r2SCAN run on tetragonal ZrRhAu2 (space group I-4m2, tetragonal) finished: interband contribution to ε_2 at 3 eV = 19, interband contribution to ε_2 at 5 eV = 9.8
r2SCAN run on monoclinic BaCu3Ga2 (space group C2/m, monoclinic) finished: interband contribution to ε_2 at 3 eV = 8.6, interband contribution to ε_2 at 5 eV = 5.3
r2SCAN run on cubic ZrCo4Pd (space group F-43m, cubic) finished: interband contribution to ε_2 at 3 eV = 18, interband contribution to ε_2 at 5 eV = 9.3
r2SCAN+rVV10 run on orthorhombic Ba2PdBi3 (space group Pmm2, orthorhombic) finished: interband contribution to ε_2 at 3 eV = 8.6, interband contribution to ε_2 at 5 eV = 6.5